1. polar orthorhombic hafnia-type zirconia(210) covered by rhodium(111): r2SCAN+rVV10 with HSE06 band edges electron barrier 2.53 eV
2. gallium nitride/a-Ti0.7Al0.3O1.13N0.48 interface: dielectric-dependent PBE0 (remark: a learned potential made the glass) calculated insulator gap 3.465 eV
3. film of Fd-3m carbon(111) on C2/c praseodymium niobate (010): r2SCAN+rVV10 with HSE06 band edges (remark: 4f levels left out) valence offset (film less substrate) 2.62 eV, conduction offset (film less substrate) 2.68 eV
4. P6_3/mcm Nb5N6(10-10) on a Pm-3m MgAg(100) substrate: r2SCAN+rVV10 work of separation 2.62 J/m², shortest distance across 2.14 Å, contact potential 0.13 eV
5. P6_3/mmc indium monoselenide (0001) on a Fm-3m cesium hexachloroplatinate (111) substrate: r2SCAN+rVV10 work of separation 0.19 J/m², shortest distance across 3.56 Å, interface dipole 0.26 eV
6. R-3c AlF3(01-12) on Pnma NiSi(001): r2SCAN+rVV10 (remark: an idealized interface; this method failed its lab check) inverse interface capacitance with frozen ions 0.9 m²/F, added equivalent oxide thickness with frozen ions 0.3 Å
7. film of PtGa2 on InAlP2(110): r2SCAN with HSE06 band edges (remark: this method failed a lab check: a barrier's change between two contacts on one III–V crystal; this method failed a lab check: a barrier's change between two nitrides or other such compounds on Si or Ge) electron barrier 1.16 eV, hole barrier 1.07 eV
8. P6/mmm hafnium diboride (0001) on a P6_3/mmc indium monoselenide (0001) substrate: r2SCAN+rVV10 (remark: this method failed a lab check: work of separation) work of separation 2.17 J/m²
9. I-42d ZnGeAs2(110) on F-43m GaP(110): r2SCAN+rVV10 (remark: not checked against measurements) valence offset (film less substrate) 0.53 eV, conduction offset (film less substrate) -0.65 eV
10. Ca5Au2 on CdTe(001): r2SCAN with HSE06 band edges (remark: this method failed its lab check) electron barrier -0.36 eV, hole barrier 1.61 eV
11. R-3c Al2O3(0001) on Fm-3m GeTe(111): r2SCAN+rVV10 work of separation 0.57 J/m², shortest distance across 2.05 Å, interface dipole -0.04 eV
12. film of Fd-3m germanium(100) on P4mm barium titanate (100): r2SCAN+rVV10 with HSE06 band edges valence offset (film less substrate) 3.16 eV, conduction offset (film less substrate) 0.54 eV [measured: the interface of Ge with BaTiO3: conduction band offset = 0.1 eV (in size, approximate; epitaxial a-axis film on Ge with half-monolayer Sr template)]
13. Pn-3m cuprous oxide (111) on a Fm-3m zirconia(111) substrate: r2SCAN+rVV10 work of separation 1.46 J/m², shortest distance across 1.86 Å, interface dipole 0.04 eV
14. film of Fdd2 Ba3P4(110) on C2/m gallium telluride (20-1): r2SCAN+rVV10 with HSE06 band edges valence offset (film less substrate) 1.00 eV, conduction offset (film less substrate) 0.42 eV
15. film of Fm-3m aluminum(100) on Cmcm tantalum(V) nitride (023): r2SCAN+rVV10 with HSE06 band edges (remark: this method failed a lab check: a barrier's change between two metals on one substrate) electron barrier 0.15 eV, hole barrier 2.09 eV
16. film of Pm-3m NdHg(100) on Pmc2_1 ScAlN2(010) [wurtzite (10-10)]: r2SCAN+rVV10 with HSE06 band edges (remark: this method failed a lab check: a barrier's change between two metals on one substrate; 4f levels left out) electron barrier 1.16 eV, hole barrier 3.05 eV
17. I4/mmm tungsten disilicide (001) on a Pmn2_1 Cu2MgSiS4(110) substrate: r2SCAN+rVV10 (remark: this method failed a lab check: work of separation) work of separation 1.11 J/m²
18. film of Nb3Au on zinc oxide (10-10): r2SCAN with HSE06 band edges (remark: this method failed its lab check) electron barrier -0.30 eV, hole barrier 2.80 eV
19. Zn in place of Al, Ga or In at the interface of In0.5Al0.5P on In0.5Ga0.5P(001), 1.55×10¹⁴ per cm²: r²SCAN energy relative to the main interface site (in place of Ga, in the second atomic layer of In0.5Ga0.5P) 0.03 eV, energy relative to the main interface site (in place of In, in the interior of In0.5Al0.5P) 0.24 eV, energy relative to the main interface site (in place of Al, in the interior of In0.5Al0.5P) 0.16 eV
20. film of ScRh3 on silicon(110): r²SCAN interface energy -1.76 J/m²
21. TiAl on F-terminated diamond(111): r²SCAN interface energy -4.02 J/m²
22. interface of In0.5625Ga0.4375As0.625Sb0.375 with aluminum antimonide grown on InAs(001): HSE06 + SOC electron barrier from the first layer into the second 1.081 eV, hole barrier from the first layer into the second 0.110 eV, calculated first layer's gap 0.228 eV, calculated second layer's gap 1.419 eV
23. crystalline Ta3WN4–a-Al2O3 interface, with 2 O/nm² at the interface: r2SCAN with HSE06 band edges (remark: a learned potential made the glass; doubtful) hole barrier 2.89 eV
24. TiN(001) on TiSi(110) (FeB structure): r2SCAN+rVV10 work of separation 1.84 J/m², work of adhesion (at most twice the metal's surface energy) 1.84 J/m², contact angle 88 degrees, spacing 1.95 Å
25. Au(001) on HfO2(110) (polar orthorhombic hafnia structure): r2SCAN+rVV10 spacing 2.30 Å
26. I4/mmm Pa(101) on C2/c Bi2Ti4O11(100): r2SCAN+rVV10 with HSE06 band edges (remark: this method failed a lab check: a barrier's change between two metals on one substrate) electron barrier 0.51 eV, hole barrier 3.05 eV
27. P substituting for N at the In0.25Ga0.75N/GaN(0001) heterointerface, 2.85·10¹⁴ at./cm²: HSE06 energy relative to the main interface site (in place of N, in the interior of GaN) 0.40 eV, energy relative to the main interface site (in place of N, in the first atomic layer of In0.25Ga0.75N) 0.00 eV, energy relative to the main interface site (in place of N, in the interior of In0.25Ga0.75N) 0.13 eV
28. film of VPd2 on zinc oxide (0001): r2SCAN with HSE06 band edges (remark: this method failed its lab check) electron barrier -0.72 eV, hole barrier 3.22 eV
29. Cmcm zirconium monosilicide (111) on a P-3m1 hafnium disulfide (0001) substrate: r2SCAN+rVV10 shortest distance across 2.66 Å, interface dipole -1.04 eV
30. Pbcn magnesium niobate (100) on a C2/c tantalum pentoxide (100) substrate: r2SCAN+rVV10 work of separation 1.64 J/m², shortest distance across 2.04 Å, interface dipole -2.21 eV
31. B substituting for Si at the type-B NiSi2(111)/Si(111) interface, 0.49·10¹⁴ at./cm²: r²SCAN (remark: the Fermi level reaches a band edge; an idealized interface; this method failed its lab check) shift of the electron barrier (doped less clean) 0.06 eV
32. Pm-3m YZn(100) on I4mm Pb2ZrTiO6(110) [perovskite (100)]: r2SCAN+rVV10 (remark: this method failed a lab check: work of separation) work of separation 2.31 J/m²